Calculated properties

Within r²SCAN, Hf$_3$NH$_3$ (R3m) is found to have a magnetization M of 0.00 μB/atom.
Mn$_3$Tb$_4$GeO$_{14}$ (R$\bar{3}$m) was studied in r2SCAN+rVV10 (remark: 4f moments left out; the magnetic order is undecided), where its magnetization M equals 0.41 μB/atom.
Within r2SCAN+rVV10, TiAlN$_2$ (P4/nmm) is found to have a magnetization M of 0.00 μB/atom.
CuNa$_2$As (Cmcm) was studied in r²SCAN, where its magnetization M equals 0.00 μB/atom.
Pd$_2$Ba$_2$CsSi$_{15}$ (F$\bar{4}$3m) was studied in r²SCAN, where its magnetization M equals 0.00 μB/atom.
CsHo2Te3 (R3m) was studied in r²SCAN (remark: 4f moments left out), where its magnetization M equals 0.00 μB/atom.
Within r2SCAN+rVV10, Ge$_5$Te$_4$I (R$\bar{3}$m) is found to have a magnetization M of 0.00 μB/atom.
Within r2SCAN+U, PtNi$_2$GeO$_6$ (R3) is found to have a magnetization M of 0.00 μB/atom.